Computed values

With rev-vdW-DF2 on r2SCAN+rVV10 geometries, we obtain for the reaction Si-O + NH3 → Si-NH2 + H-O of one molecule with one Si-O bond in borosilicate glass with four B to 15 Si (modelled as Si30B8O72) (at one 1.62 Å bond picked for a low transition state, with the attacked Si bonded to 4 O, and the leaving O to 1 B and 1 Si at an angle of 126° to the bond) (remark: not checked against measurements; the glass is a bond-switching model) an E(pre-reaction complex) − E(empty glass) − E(free molecule) of -0.14 eV.

Calculations on the reaction Si-O + H2 → Si-H + H-O of one molecule with one Si-O bond in amorphous Si4O5N2 (at one 1.65 Å bond picked for a low transition state and for a low product, with the attacked Si bonded to 2 O and 2 N, and the leaving O to 2 Si at an angle of 91° to the bond) with rev-vdW-DF2 on r2SCAN+rVV10 geometries (remark: not checked against measurements; a learned potential made the glass) yield an E(pre-reaction complex) − E(empty glass) − E(free molecule) of 0.62 eV.

With r2SCAN on r2SCAN+rVV10 geometries, we obtain for the reaction Si-F + H2S → Si-SH + HF of one molecule with one Si-F bond in fluorosilicate glass (SiOF) with 7% F (modelled as Si36F8O68) (at one 1.58 Å bond picked for a low transition state, with the attacked Si bonded to 1 F and 3 O, and the leaving F to 1 Si) (remark: not checked against measurements; the glass is a bond-switching model) an E(pre-reaction complex) − E(empty glass) − E(free molecule) of -0.23 eV.

Calculations on the reaction Ge-Ge + NH3 → Ge-NH2 + H-Ge of one molecule with one Ge-Ge bond in GeSe glass (one typical site, d(Ge–Ge) = 2.47 Å, attacked Ge bound to 2 Se + 2 Ge, leaving Ge to 2 Se + 2 Ge, ∠(attacked–leaving–neighbor) = 91°, 102°, 151°) with rev-vdW-DF2 on r2SCAN+rVV10 geometries (remark: not checked against measurements; a learned potential made the glass) yield an E(pre-reaction complex) − E(empty glass) − E(free molecule) of 0.00 eV.

With PBE0-D3(BJ) on r2SCAN+rVV10 geometries, we obtain for the reaction Nb-O + H2S → Nb-SH + H-O of one molecule with one Nb-O bond in Nb2O5 glass (site selected as typical, Nb–O distance 1.94 Å, first shell of 7 O for the attacked Nb and 2 Nb for the leaving O, Nb–O–Nb = 166°) (remark: not checked against measurements; a learned potential made the glass; the search is unsure in glasses with a metal) an E(pre-reaction complex) − E(empty glass) − E(free molecule) of 0.32 eV.

Calculations on the reaction Si-O + H2O → Si-OH + H-O of one molecule with one Si-O bond in TiSi2O6 glass (one site chosen for a low-lying TS, bond length 1.66 Å, attacked Si neighbors: 4 O, leaving O neighbors: 1 Si + 1 Ti, Si–O–Ti angle: 142°) with PBE0-D3(BJ) on r2SCAN+rVV10 geometries (remark: not checked against measurements; a learned potential made the glass; other bonds change too; the search is unsure in glasses with a metal; counted from a lower form of the glass) yield an E(pre-reaction complex) − E(empty glass) − E(free molecule) of -0.39 eV.

With r2SCAN on r2SCAN+rVV10 geometries, we obtain for the reaction Ta-N + NH3 → Ta-NH2 + H-N of one molecule with one Ta-N bond in Ta3N5 glass (for one 2.06 Å bond chosen as representative, with 5 N around the Ta under attack and 4 Ta around the leaving N, at 100°, 112° and 134° to the bond) (remark: not checked against measurements; a learned potential made the glass; other bonds change too; the search is unsure in glasses with a metal) an E(pre-reaction complex) − E(empty glass) − E(free molecule) of 1.03 eV.

Calculations on the reaction La-O + NH3 → La-NH2 + H-O of one molecule with one La-O bond in La2Si2O7 glass (one representative bond of length 2.43 Å between the attacked La (bound to 8 O) and the departing O (bound to 1 Si and 2 La, at 108° and 157° to the bond)) with r2SCAN on r2SCAN+rVV10 geometries (remark: not checked against measurements; a learned potential made the glass; other bonds change too; the search is unsure in glasses with a metal; includes a lasting rearrangement of the glass) yield an E(pre-reaction complex) − E(empty glass) − E(free molecule) of 1.17 eV.

With r2SCAN on r2SCAN+rVV10 geometries, we obtain for the reaction Al-O + NH3 → Al-NH2 + H-O of one molecule with one Al-O bond in LaAlO3 glass (attack at Al with 4 O nearest neighbors, breaking a typical 1.76 Å bond to O, which has 2 Al and 1 La neighbors and bond angles of 120° and 134° with that bond) (remark: not checked against measurements; a learned potential made the glass; other bonds change too; the search is unsure in glasses with a metal) an E(pre-reaction complex) − E(empty glass) − E(free molecule) of 2.03 eV.